Computed values

Within rev-vdW-DF2, InAg₂ in No. 194 is found to have a formation enthalpy of 0.0 eV per atom.
Within PW91, NiZrGeSi in No. 6 (remark: doubtful: it includes the strain energy of another functional's geometry) is found to have a formation enthalpy of -0.4 eV per atom.
Within r²SCAN, Ge₄SiC₃ in No. 156 (remark: doubtful: it includes the strain energy of another functional's geometry) is found to have a formation enthalpy of 0.8 eV per atom.
Within GGA-PBEsol, ordered MgSe₀.₂Te₀.₈ in No. 160 is found to have a formation enthalpy of -0.9 eV per atom.